At the r2SCAN level, the (001) surface of Ca2Sn3O8 (C2/m) (ending in O over O and 2 Sn, from the bulk band edges) shows an ionization potential of 7.46 eV. According to HSE06, the (011) CdGeAsP surface (I2$_1$2$_1$2$_1$) (terminated by a half layer of As over Cd, from the bulk band edges) has an ionization potential of 4.78 eV. At the HSE06 level, the (001) BaYCuTe$_3$ surface (Cmcm) (terminated by a half layer of BaCuTe over Te, from the bulk band edges) shows an ionization potential of 4.69 eV. According to r2SCAN, the (0001) glaserite tripotassium sodium disulfate surface (terminated by a half layer of K over O, from the bulk band edges) has an ionization potential of 6.42 eV. At the HSE06 level, the (101) Cu$_2$InBSe$_4$ surface (I$\bar{4}$) (terminated by Cu over Se, from the bulk band edges) shows an ionization potential of 5.62 eV. At the HSE06 level, the (10$\bar{1}$1) facet of rhodium(III) fluoride (RhF$_3$) (R$\bar{3}$c) (terminated by a half layer of Rh over F, from the bulk band edges) shows an ionization potential of 7.65 eV. At the HSE06 level, the (01-18) surface of HgCdS2 (R3m) (ending in HgS (out of HgCdS2) over HgCdS2, from the bulk band edges) shows an ionization potential of 6.47 eV. According to HSE06, the (010) facet of barium metatitanate (BaTiO$_3$) (C222$_1$) (terminated by 2 O over Ba$_2$Ti$_2$O$_2$, from the bulk band edges) has an ionization potential of 5.66 eV. According to r2SCAN, the (001) GdY$_{15}$O$_{24}$ surface (C2) (terminated by YO$_3$ over 2 Y, from the bulk band edges) has an ionization potential of 5.04 eV. At the r2SCAN level, the (051) surface of Cu2SiO3 (Imm2) (ending in CuO over half a plane of O and Si, from the bulk band edges) shows an ionization potential of 5.86 eV. According to r2SCAN, the (101) surface of BaAl2O4 (P212121) (ending in O over 2 Al, from the bulk band edges) has an ionization potential of 6.91 eV. According to HSE06, the (10$\bar{1}$1) CsNiI$_3$ surface (P6$_3$/mmc) (terminated by Cs (out of CsI) over 2 I, Ni, 2 I, CsI and Ni, from the bulk band edges) has an ionization potential of 5.18 eV. According to HSE06, the (101) chalcopyrite BeSnAs$_2$ surface (terminated by Sn over As, from the bulk band edges) has an ionization potential of 5.19 eV. At the HSE06 level, the (001) double perovskite LiLa$_2$ReO$_6$ surface (terminated by 2 O over LiRe, from the bulk band edges) shows an ionization potential of 6.20 eV. At the HSE06 level, the (110) facet of dilithium peroxide (Li$_2$O$_2$) (C2/m) (terminated by Li over O, from the bulk band edges) shows an ionization potential of 5.40 eV. At the HSE06 level, the (010) facet of pseudolyonsite (copper(II) orthovanadate) (terminated by O (out of CuO) over Cu (out of CuO), O, V, CuO$_4$, V, O and CuO, from the bulk band edges) shows an ionization potential of 7.33 eV.